{"formula": "amorphous SiO2 with 4.1 OH per nm²", "case": "reaction [C4H9O3P]H* + MoOCl4 → [C4H9O3P]MoOCl3* + HCl at a full inhibitor layer of butylphosphonic acid (bound by BuPO3H2 + OH* → PC4H10O3* + H2O; 3.4 per nm²), 1.45 nm² cell, gas at 10 Pa", "xc": "transition-state theory on rev-vdW-DF2//r2SCAN+rVV10", "remark": "not checked against measurements; an unconfirmed saddle; one patch of a glass that a learned potential made; the slab has a lower form; with estimated vibrations", "Arrhenius activation energy of the reaction from the adsorbed state (400 °C) [eV]": 0.81, "log10 of the rate constant of the reaction from the adsorbed state in s⁻¹ (400 °C)": 6.5, "log10 of the reaction probability per collision (400 °C)": -6.9}